Calculated properties

Crystal & Space group & Case & Functional & Remark & Result \\
\hline
Pb3Hf2SnO9 & Cm & - & DFT (r2SCAN) & - & average first-shell bond length around the Hf site 2.071 Å \\
LaAg3Si2 & P6/mmm & - & DFT (PBE) & - & atomic volume 20.0 Å³ per atom \\
InCu$_{2}$ScO$_{4}$ & C2/m, #12 & (001) biaxial strain, ε = -2% & DFT-LDA & doubtful & direction-averaged hole mass m$_{h}$ (harmonic mean) 2.731 m_0 \\
CoO & P4$_{2}$/mmc, #131 & - & DFT-LDA & - & lowest zone-center optical phonon frequency (negative if imaginary) 194.3 cm^-1 \\